First-principles data

crystal  system  functional  remark  result
Ir in place of one Ta atom in the top plane of the Ta(110) surface  -  r²SCAN+rVV10 on rescaled rev-vdW-DF2 geometries  the same calculation in rev-vdW-DF2 missed its lab check on pure metals  substitution energy (Ir taken from solid Ir, Ta returned to solid Ta) -1.84 eV; segregation energy (from the like site 4.6 Å deep, negative if this site is favored) 0.23 eV
H_O (one H on an O site) in amorphous In-Hf-Zn oxide with In:Hf:Zn = 3:1:2  H attached to In (1.94 Å) and a second In (1.97 Å), 2.72 Å from the closest O, charge state q = 0  r2SCAN  a learned potential made the glass  Bader charge of H -0.51 e